First-principles data

Formula & Space group & System & Functional & Remark & Calculated band gap [eV] \\
\hline
NbW2Al6 & C222, orthorhombic & at 6 GPa & PBEsol+SOC & - & 0.00 \\
AgCu2GaS4 & Pmn2_1, orthorhombic & same cell size and shape as AgCd2GaS4 & GGA-PBEsol & - & 0.00 \\
ordered Rb2Al2.5In0.5 & Imm2, orthorhombic & ε_biax = +1% in the (001) plane & r²SCAN & doubtful: the gap is so narrow that the bands may be crossed or inverted & 0.14 \\
PbCd2HgSe4 & Aem2, orthorhombic & - & GW (G₀W₀@PBEsol) & - & 1.44 \\
ZnCu7 & Fm-3m, cubic & - & rVV10 & - & 0.00 \\
MoTiSe3Te & Cm & on the lattice of HfTiSe3Te & r²SCAN-L & - & 0.00 \\
InGa3P2Sb2 & Cmm2, orthorhombic & +3% uniaxial strain parallel to [100] & HSE06 & - & 0.58 \\
YGa3Al2N6 & C222, orthorhombic & - & GGA-PBEsol & - & 2.04 \\
LiCu2TaSeS3 & C2, monoclinic & - & GGA-PBEsol & - & 1.77 \\
GaVO4 & P2/c, monoclinic & - & RS-DDH & - & 2.68 \\
Be5Fe & F-43m, cubic & spin-polarized, FM & HSE06 & - & 0.00 \\
Mg3Pd4Al2 & P-3m1, trigonal & same cell size and shape as Mg3Pd4Hg2 & optB86b-vdW & - & 0.00 \\
Lu2C & P-3m1 & on the lattice of Sc2C & r²SCAN & - & 0.00 \\
Zr3PdNiCuAl3 & P-6 & +1.5% biaxial strain in the (11-20) plane & LDA & - & 0.00 \\
Ta3Zn & Pm-3n, cubic & same cell size and shape as Ta3Au & LDA & - & 0.00 \\
Na2MnF4 & Fmmm, orthorhombic & - & PBEsol+U & - & 2.39 \\
CsSrCO3F & P-6m2, hexagonal & - & HSE06 & - & 6.00 \\
PbBi2S4 & R-3m, rhombohedral & - & HSE06 & - & 1.36 \\
Cs2PdF3I & Amm2, orthorhombic & - & HSEsol & - & 2.50 \\
Ti2Si5C7 & R3m & - & HSE06 & - & 1.74 \\
Y3Li4Ge4 & Immm, orthorhombic & same cell size and shape as Y3Cu4Ge4 & r²SCAN+rVV10 & - & 0.00 \\
V6IrCo & I4/mmm, tetragonal & - & LDA & - & 0.00 \\
PbHg5S4Se2 & P3m1, trigonal & - & BEEF-vdW & - & 0.00 \\
wurtzite-stannite MgCu2SiSe4 & - & +1% uniaxial strain parallel to [010] & BEEF-vdW & - & 1.02 \\